Calculated properties

| Compound | Space group | Case | Theory | Remark | Substitutional energy [eV] |
|---|---|---|---|---|---|
| cubic perovskite SrSiO₃ | - | Zr substituting for Sr, 1 out of 8 | r2SCAN | - | 4.60 |
| MgZr₂In₅ intermetallic | No. 55 | Pb substituting for In (site 2 of 3), 1 out of 20 | PET-OMat-S (machine-learned potential) | - | 0.74 |
| Ti3Rh2Pt2 | C2/m | Fe substituting for Pt, 1 in 8 | r2SCAN | - | 2.26 |
| chalcopyrite ZnSnAs2 | I-42d | Si substituting for Zn, 1 in 10 | SevenNet-l3i5 (machine-learned potential) | - | 0.66 |
| hafnium ruthenium silicide (HfRu₂Si₂) | No. 139 | Ge substituting for Si, 1 out of 10 | HSE06 | - | 0.90 |
| La₂PdCu₃Al₄ intermetallic | No. 21 | Li substituting for Cu (4-fold site), 1 out of 9 | r2SCAN | doubtful: it includes the strain energy of another functional's geometry | 0.37 |
| iron copper germanide (FeCuGe₄) | No. 69 | Cr substituting for Fe, 1 out of 4 | r2SCAN | - | 0.50 |
| BiSb₃Te₃ | No. 12 | Cl substituting for Te (next to 3 Bi and 3 Sb), 1 out of 18 | rVV10 | doubtful | -0.82 |
| magnesium carbide (MgC₂) | No. 136 | Nb substituting for Mg, 1 out of 16 | PBEsol | - | 1.06 |
| MnAl₁₂ intermetallic | No. 204 | In substituting for Al, 1 out of 24 | PET-OMAD-S (machine-learned potential) | - | 0.63 |
| Cu₂ZnSiS₄ | No. 31 | Ga substituting for Zn, 1 out of 4 | r2SCAN+D3(BJ) | - | 1.66 |
| Mo₉Pt₂Ag intermetallic | No. 10 | W substituting for Mo (site 2 of 4), 1 out of 18 | r2SCAN | - | 0.17 |
| Sr2CaInN | P4/mmm | Ba substituting for Sr, 1 in 12 | r2SCAN+SOC | doubtful: it includes the strain energy of another functional's geometry | 0.34 |
| Mg5YPt | Cmcm | Cd substituting for Mg (10-fold site), 1 in 30 | mBEEF | doubtful: it includes the strain energy of another functional's geometry | -0.46 |
| Cs₂SbOF₅ | No. 107 | K substituting for Cs, 1 out of 8 | OFR2 | doubtful: it includes the strain energy of another functional's geometry | 0.31 |
| indium gallium arsenide (In₂GaAs₃) | No. 6 | S substituting for As (site 3 of 6), 1 out of 12 | r2SCAN | doubtful | -0.01 |
| Cu₃PSSe₃ | No. 8 | Cl substituting for Se (site 1 of 2), 1 out of 12 | r2SCAN+SOC | doubtful: it includes the strain energy of another functional's geometry | -0.31 |
| CdSiP₂ | No. 122 | Gd substituting for Cd, 1 out of 8 | r2SCAN | - | -0.38 |
| La₂Ni₂GeSi | No. 99 | Cu substituting for Si, 1 out of 4 | r2SCAN | - | 1.68 |
| In3BN4 | P-43m | Si substituting for B, 1 in 8 | PBEsol | - | -2.00 |
| 1T-HfSe₂ | No. 164 | Pb substituting for Hf, 1 out of 9 | rVV10 | doubtful | 3.95 |
| Ti₃Mo₃Ru₇ intermetallic | No. 160 | W substituting for Mo (next to 4 Mo and 12 Ru), 1 out of 12 | r2SCAN-L | doubtful: it includes the strain energy of another functional's geometry | 0.11 |
| tungsten iridium oxide (WIrO₄) | No. 65 | Cr substituting for W, 1 out of 4 | optB88-vdW | doubtful: it includes the strain energy of another functional's geometry | -0.36 |
| cadmium mercury zinc sulfide (CdHgZnS₃) | No. 25 | In substituting for Zn (site 2 of 2), 1 out of 4 | r2SCAN+D3(BJ)-ATM | - | 1.12 |
| chalcopyrite CuInS₂ | No. 122 | I substituting for S, 1 out of 16 | HSE06 | doubtful: it includes the strain energy of another functional's geometry | 1.99 |
| Y₃RhPd₂Sn₃ intermetallic | No. 157 | Cd substituting for Sn, 1 out of 9 | PBEsol | - | 1.03 |
| RbCaH₂F | No. 123 | Mg substituting for Ca, 1 out of 6 | LDA | doubtful: it includes the strain energy of another functional's geometry | 0.92 |
| Ag4Zn2Al | Cmmm | Sn substituting for Al, 1 in 4 | r2SCAN | doubtful | 0.48 |
| thallium molybdenum oxide (Tl₂MoO₄) | No. 5 | vanadium substituting for Mo, 1 out of 4 | AM05 | doubtful: it includes the strain energy of another functional's geometry | 0.87 |
| ZrTi2InB | P2/m | Nb substituting for Zr, 1 in 6 | SevenNet-l3i5 (machine-learned potential) | - | 0.47 |
| Ba2CaBiO6 | R-3 | Cd substituting for Ca, 1 in 4 | AM05 | doubtful: it includes the strain energy of another functional's geometry | 4.26 |
| InGa₅P₄As₂ | No. 21 | Se substituting for As, 1 out of 4 | r2SCAN+D3(BJ)-ATM | doubtful | 0.70 |